First-principles data

Within r²SCAN+rVV10, tetragonal BaNb$_7$O$_9$(001)/cubic zirconia(111) is found to have a shortest distance across of 2.16 Å and an interface dipole of -0.41 eV.

a hexagonal PtSb(10$\bar{1}$0)/cubic barium zirconate (100) Schottky contact was studied in r²SCAN+rVV10 with HSE06 band edges (remark: this method failed a lab check: a barrier's change between two metals on one substrate), where its electron barrier equals 1.53 eV and its hole barrier equals 3.15 eV.

Al(001) on Mo2C(110) (ζ-Fe2N structure) was studied in r²SCAN+rVV10, where its spacing equals 1.47 Å.

Within r²SCAN+rVV10, orthorhombic Pd$_3$S(001)/cubic lead telluride (110) is found to have a shortest distance across of 2.64 Å and an interface dipole of -0.26 eV.

Within r²SCAN+rVV10, P4/nmm LiOH(001) on I4/mcm Ba3SiO5(001) is found to have a work of separation of 0.79 J/m², a shortest distance across of 0.97 Å and an interface dipole of 0.67 eV.

vanadium(110) in contact with barium oxide (001) was studied in r²SCAN+rVV10 with HSE06 band edges, where its electron barrier equals -0.30 eV.

Within r²SCAN+rVV10, orthorhombic strontium pyrotantalate (010)/orthorhombic dicalcium silicate (100) is found to have a work of separation of 1.12 J/m², a shortest distance across of 2.35 Å and an interface dipole of 1.02 eV.

Within r²SCAN+rVV10 with HSE06 band edges, tetragonal magnesium silicon arsenide (110) on a tetragonal silver gallium sulfide (110) substrate, fit 2 (remark: this method missed its lab check) is found to have a valence offset (film less substrate) of 0.86 eV and a conduction offset (film less substrate) of 0.35 eV.

the interface of β-AlGaO$_3$ with β-AlIn$_x$Ga$_{1-x}$O$_3$ (x = 0.25) (substrate: β-AlIn$_{0.25}$Ga$_{0.75}$O$_3$($\bar{2}$01)) was studied in a dielectric-dependent hybrid+SOC, where its electron barrier from the first layer into the second equals -0.176 eV, its calculated first layer's gap equals 6.120 eV and its calculated second layer's gap equals 5.769 eV.

cubic Co$_2$MnSi(111)/rhombohedral antimony(0001) was studied in r²SCAN+rVV10, where its work of separation equals 2.39 J/m², its shortest distance across equals 2.54 Å and its contact potential equals -0.72 eV.

the interface of In$_{0.3125}$Al$_{0.6875}$As$_{0.6875}$P$_{0.3125}$ with aluminum arsenide (substrate: GaAs(110)) was studied in HSE06+SOC, where its electron barrier from the first layer into the second equals -0.005 eV, its hole barrier from the first layer into the second equals 0.166 eV, its calculated first layer's gap equals 1.808 eV and its calculated second layer's gap equals 1.969 eV.

Within HSE06 with r²SCAN's spin-orbit shift, Cu2WS4 on GaGeTe is found to have a calculated lower sheet's gap of 1.585 eV and a calculated upper sheet's gap of 2.485 eV.

Within r²SCAN with HSE06 band edges, a CuGa$_2$ contact to AlGaN$_2$(0001) (remark: this method failed its lab check) is found to have an electron barrier of 2.20 eV and a hole barrier of 1.98 eV.

monoclinic Ta$_6$S(10$\bar{1}$)/cubic cobalt disilicide (110) was studied in r²SCAN+rVV10, where its work of separation equals 4.14 J/m², its shortest distance across equals 2.24 Å and its contact potential equals -1.10 eV.

Within r²SCAN+rVV10 with HSE06 band edges, silica(001) [P4$_3$2$_1$2] on a defect chalcopyrite zinc aluminum selenide (100) substrate is found to have a valence offset (film less substrate) of -3.09 eV and a conduction offset (film less substrate) of 1.27 eV.

Within r²SCAN+rVV10, tetragonal copper aluminum disulfide (110)/cubic lead sulfide (110) is found to have a work of separation of 0.74 J/m², a shortest distance across of 2.26 Å and an interface dipole of 1.38 eV.

Within r²SCAN+rVV10 with HSE06 band edges, palladium(111) in contact with hafnium germanate (001) is found to have an electron barrier of 2.47 eV.

Within r²SCAN, Li as an interstitial at the interface of Si0.5Ge0.5 on Si(001) (1.69×10¹⁴ per cm²) (remark: the alloy is an ordered stand-in) is found to have an energy relative to the main interface site (as an interstitial, in the interior of Si) of 0.05 eV, an energy relative to the main interface site (as an interstitial, in the interface) of 0.00 eV and an energy relative to the main interface site (as an interstitial, in the interior of Si0.5Ge0.5) of 0.01 eV.

4H SiC(11-20) on P21 HfZrO4(001) [ferroelectric hafnia (100)] was studied in r²SCAN+rVV10 with HSE06 band edges, where its valence offset (film less substrate) equals 2.92 eV and its conduction offset (film less substrate) equals 0.34 eV.

an erbium monosilicide contact to cadmium sulfide (0001) was studied in r²SCAN with HSE06 band edges (remark: this method failed a lab check: a barrier's change between two contacts on one III–V crystal; this method failed a lab check: a barrier's change between two nitrides or other such compounds on Si or Ge; 4f levels left out), where its electron barrier equals -0.21 eV and its hole barrier equals 2.37 eV.

cubic Pd$_3$Sn(110)/monoclinic gallium oxide (100) was studied in r²SCAN+rVV10, where its shortest distance across equals 2.26 Å and its interface dipole equals -0.13 eV.

a tantalum disilicide contact to H-terminated diamond(100) was studied in r²SCAN with HSE06 band edges (remark: this method failed its lab check), where its electron barrier equals 4.96 eV and its hole barrier equals 0.34 eV.

Within r²SCAN+rVV10, Fm-3m ScSe(100) on Pbam PbZrO3(001) is found to have a shortest distance across of 2.03 Å and an interface dipole of 0.63 eV.

Within r²SCAN+rVV10 with HSE06 band edges, monoclinic lutetium tantalate (010) on an orthorhombic silicon diselenide (110) substrate is found to have a valence offset (film less substrate) of -2.22 eV and a conduction offset (film less substrate) of 0.83 eV.

amorphous Si0.8In0.2O1.9 on GaN was studied in r²SCAN with hybrid band edges (remark: a learned potential made the glass; this method failed a lab check: barrier for electrons), where its electron barrier equals 1.674 eV.

an orthorhombic hafnium monosilicide (110)/orthorhombic dicalcium stannide (001) Schottky contact was studied in r²SCAN+rVV10 with HSE06 band edges (remark: this method failed a lab check: a barrier's change between two metals on one substrate), where its electron barrier equals 0.35 eV and its hole barrier equals 0.03 eV.

a MgGa$_2$ contact to CdZnTe$_2$(001) was studied in r²SCAN, where its interface energy equals -0.02 J/m².

Within r²SCAN, W$_3$Ir deposited on zirconia (remark: a learned potential made the glass; this method failed a lab check: effective work function on HfO₂) is found to have an effective work function of 4.099 eV.

Within r²SCAN+rVV10, hexagonal zinc(0001)/tetragonal Cu$_2$ZnSiTe$_4$(110) is found to have a shortest distance across of 2.36 Å and an interface dipole of 0.08 eV.

Im-3m Mo(110) on Fd-3m Si(110) was studied in r²SCAN+rVV10 (remark: this method failed a lab check: work of separation), where its work of separation equals 4.01 J/m².

Within r²SCAN+rVV10 with HSE06 band edges, orthorhombic antiperovskite Ba$_3$GeO(010) on a tetragonal silver pertechnetate (001) substrate is found to have a valence offset (film less substrate) of 2.58 eV and a conduction offset (film less substrate) of 0.65 eV.

Within r²SCAN+rVV10, P6/mmm YGa2(10-11) on P4/mmm MnAl(201) is found to have a work of separation of 2.31 J/m², a shortest distance across of 2.50 Å and a contact potential of -0.11 eV.